[DFT (r2SCAN)] magnesium metagermanate ilmenite: net spin moment = 0.00 μB/atom
[r2SCAN+rVV10] CuBe2 (Fd-3m, no. 227): net spin moment = 0.00 μB/atom
[DFT (r2SCAN)] Mg2Fe3GeSi2N8 (P1, no. 1): net spin moment = 0.25 μB/atom
[DFT (r2SCAN)] Dy3NiAl3Ge2 (P-62m, no. 189) (remark: 4f moments left out): net spin moment = 0.00 μB/atom
[DFT (r2SCAN)] CsGaSb4 (Pnma, no. 62): net spin moment = 0.00 μB/atom
[DFT (r2SCAN)] BeSiAs2 (P-4m2): net spin moment = 0.00 μB/atom
[r2SCAN+rVV10] Cs2TlAsTe3 (P213, no. 198): net spin moment = 0.00 μB/atom
[hybrid DFT (HSE06)] ordered Ga1.25Al0.75O3 (P1, no. 1): net spin moment = 0.00 μB/atom
[DFT (r2SCAN)] MgNiZn (Cmcm, no. 63): net spin moment = 0.00 μB/atom
[hybrid DFT (HSE06)] Rh2GeO5 (P-1): net spin moment = 0.00 μB/atom
[DFT (r2SCAN)] Zn4In3AlP4Te4 (R3m, no. 160): net spin moment = 0.00 μB/atom
[DFT (r2SCAN)] LiAl2AsS2 (I-4m2): net spin moment = 0.00 μB/atom
[r2SCAN+rVV10] Al3SnGeSb3 (R3m, no. 160): net spin moment = 0.00 μB/atom
[r2SCAN+rVV10] BaCd2Zn2Se4S (P-4m2, no. 115): net spin moment = 0.00 μB/atom
[DFT (r2SCAN)] BaMo3S6 (Amm2, no. 38) (remark: the magnetic order is undecided): net spin moment = 0.20 μB/atom
[DFT (r2SCAN)] Be4Si (I4/m, no. 87): net spin moment = 0.00 μB/atom